Computed values

* pristine W(110), ordered monolayer of the phosphonic acid C18H39O3P (R-PO(OH)2 → RPO3* + H2, R = octadecyl), 3.54 molecules per nm², 1 per cell: r2SCAN+rVV10 on rev-vdW-DF2 geometries (remark: this kind of calculation missed its lab check; such changes were mostly too negative) Φ_coated − Φ_uncoated -1.67 eV
* bare Co(0001), ordered monolayer of the alcohol C8H18O (R-OH → RO* + ½ H2, R = octyl), 5.44 molecules per nm², 2 per cell: optB88-vdW on rev-vdW-DF2 geometries (remark: this kind of calculation missed its lab check; such changes were mostly too negative; noisy by about 0.05 eV) Φ_coated − Φ_uncoated -2.03 eV
* α-cristobalite SiO₂(101) (4.9 single silanols/nm²), ordered monolayer of the silanetriol C12H12O3Si (O-H* + R-Si(OH)3 → O-Si(OH)2R* + H2O, R = biphenyl-4-yl), 4.9 molecules per nm², 2 per cell: optB88-vdW on rev-vdW-DF2 geometries (remark: this kind of calculation missed its lab check; such changes were mostly too negative; the silanes aren't cross-linked; includes a rearrangement of the surface) ΔΦ (vacuum level shift, no band bending) -0.70 eV
* HfO₂(1̄11) (monoclinic, clean surface), ordered monolayer of the amine C10H6F17N (R-NH2 → RNH2*, R = 1H,1H,2H,2H-perfluorodecyl), 3.44 molecules per nm², 3 per cell: BEEF-vdW on rev-vdW-DF2 geometries (remark: this kind of calculation missed its lab check; such changes were mostly too negative) ΔΦ (vacuum level shift, no band bending) -1.24 eV
* bare Au(111), ordered monolayer of the thiol C2H6S (R-SH → RS* + ½ H2, R = ethyl), 4.58 molecules per nm², 1 per cell: BEEF-vdW on rev-vdW-DF2 geometries (remark: this kind of calculation missed its lab check; without the metal adatoms that real thiolates bind; such changes were mostly too negative; without the herringbone reconstruction) Φ_coated − Φ_uncoated -1.25 eV
* pristine Ag(111), ordered monolayer of the thiol C11H24S (R-SH → RS* + ½ H2, R = undecyl), 3.97 molecules per nm², 2 per cell: BEEF-vdW on rev-vdW-DF2 geometries (remark: this kind of calculation missed its lab check; without the metal adatoms that real thiolates bind; such changes were mostly too negative) Φ_coated − Φ_uncoated -0.50 eV
* pristine Ru(0001), ordered monolayer of the phosphonic acid C12H11O3P (R-PO(OH)2 → RPO3H* + ½ H2, R = biphenyl-4-yl), 4.54 molecules per nm², 2 per cell: BEEF-vdW on rev-vdW-DF2 geometries (remark: this kind of calculation missed its lab check; such changes were mostly too negative) Φ_coated − Φ_uncoated -2.60 eV
* Si(111), with one H on each top Si atom, ordered monolayer of the alkene C14H12 (Si-H* + R-CH=CH2 → Si-CH2CH2R*, R = biphenyl-4-yl), 3.91 molecules per nm², 2 per cell: rev-vdW-DF2 (remark: this kind of calculation missed its lab check; such changes were mostly too negative) ΔΦ (vacuum level shift, no band bending) -0.46 eV
* pristine Cu(111), ordered monolayer of the alkyne C14H26 (R-C≡CH → RCC* + ½ H2, R = dodecyl), 5.21 molecules per nm², 2 per cell: optB88-vdW on rev-vdW-DF2 geometries (remark: this kind of calculation missed its lab check; such changes were mostly too negative; noisy by about 0.05 eV) Φ_coated − Φ_uncoated -1.85 eV
* bare anatase TiO2(101), ordered monolayer of the amine C4H11N (R-NH2 → RNH2*, R = butyl), 3.45 molecules per nm², 2 per cell: BEEF-vdW on rev-vdW-DF2 geometries (remark: this kind of calculation missed its lab check; such changes were mostly too negative) ΔΦ (vacuum level shift, no band bending) -2.16 eV
* clean alpha-Al₂O₃ (0001), ordered monolayer of the thiol C2H6S (R-SH → RS* + H*, R = ethyl, H* on a surface anion), 5.11 molecules per nm², 1 per cell: BEEF-vdW on rev-vdW-DF2 geometries (remark: this kind of calculation missed its lab check; such changes were mostly too negative) ΔΦ (vacuum level shift, no band bending) 0.65 eV
* WO₃(001) (monoclinic, clean surface), ordered monolayer of the phosphonic acid C18H39O3P (R-PO(OH)2 → RPO3H* + H*, R = octadecyl, H* on a surface anion), 1.84 molecules per nm², 1 per cell: r2SCAN+rVV10 on rev-vdW-DF2 geometries (remark: this kind of calculation missed its lab check; such changes were mostly too negative; protons moved, so the layer isn't quite the equation's product) ΔΦ (vacuum level shift, no band bending) -1.13 eV